Computed values

An Y–vacancy defect pair (Y_{Hf}–V_{O}) in hafnium(IV) oxide (space group #29) (charge +2, spin 1/2, on the O site with 3 Hf at a mean 2.10 Å, about C1 symmetry, nucleus: O with 3 Hf at 2.11 to 2.17 Å and 1 Y at 2.82 Å, 2.63 Å from the atom with the most spin) was studied in PBEsol on HSE06 geometries (remark: the electron may be partly the host's own), where its isotropic ¹⁷O hyperfine constant A_iso equals -6.19 MHz, its ¹⁷O anisotropic hfi parameter (A∥ − a)/2 equals -7.43 MHz, its C_Q(¹⁷O) equals -1.58 MHz and its Voronoi atomic spin population ρ equals 0.046 electrons.

Within r²SCAN with half a core hole, an O atom (neighbours Ga at 1.84 Å (which has 5 O), In at 2.06 Å (7 O), In at 2.13 Å (6 O)) in amorphous In-Ga oxide (In:Ga = 2:1) (defect-free, quenched sample 2, 1 eV broadening, energy scale calibrated to ZnO's measured peak) (remark: not checked against measurements; a learned potential made the glass) is found to have an O K-edge σ_abs at peak 1 of 3 of 0.87 Mb, an O K-edge absorption cross section at the 2nd of 3 peaks of 0.86 Mb and an O K-edge XANES peak cross-section (peak 3 of 3) of 0.92 Mb.

A Zn atom (with a share of the trapped electrons; neighbours O at 1.97 and 2.03 Å; nearest metal Zn at 2.47 Å; 1.23 Å from the defect) at an O vacancy with one H 2.7 Å away (charge -1; as H on metal; the missing O was bonded to 1 In and 2 Zn; the metals nearest to the vacant site are Zn at 1.2 Å, Zn at 1.8 Å, In at 2.3 Å, Ga at 2.9 Å and Ga at 2.9 Å) in amorphous InGaZnO4 was studied in LAK on r²SCAN geometries (remark: such values missed their lab check; a learned potential made the glass; metals trap two of the electrons, and in HSE06 such forms are almost never as stable as charge +1), where its C_Q (e²qQ/h) of ⁶⁷Zn equals 41.6 MHz and its EFG tensor asymmetry equals 0.15.

Within HSE06-D3(BJ)//r²SCAN+rVV10, the reaction Hf(C2H5)3* + F* + C2H6(g) → Hf(C2H5)4* + HF(g) at a top Hf atom (originally bonded to 6 F; already out on the surface, 6.3 Å from its lattice site) on F-covered monoclinic HfO2(-111), 18.3 F atoms/nm² (in a rebuilt form of the surface, 1.31 nm² cell) (remark: not checked against measurements; includes a rearrangement of the surface; the surface has many rebuilt forms, and lower ones may exist; the surface is metastable, as it has a lower form) is found to have a ΔE of ligand uptake of 3.00 eV.